Computed values

## Cr3Fe (R-3m), (0001) surface, 4.8 Å film
PBEsol results
surface energy σ: 3.47 J/m2

## Pt$_2$PdNi$_4$(11$\bar{2}$0) surface (#160), 5.3 Å slab
PET-OMat-S (machine-learned potential) results
surface energy σ: 2.03 J/m2